Calculated properties

We ran r2SCAN on cubic In3AlP4(1 1 0) surface (P-43m, cubic) and found that its γ_surf is 0.79 J m⁻².
We ran r2SCAN on trigonal MgSnTeO6 (P-31c, trigonal) and found that its mass per unit volume is 5.77 g/cm3, its E_compound − E_competing phases is 67 meV atom⁻¹ and its cohesive energy of the solid is 4.46 eV per atom.
When CaPbTe2 (P4/mmm) is calculated with optB86b-vdW, the mass per unit volume is 6.28 g/cm3 and the E_compound − E_competing phases is 10 meV atom⁻¹.
When RuCuZn2 (P4/mmm) is calculated with r2SCAN, the calculated bandgap energy is 0.00 eV.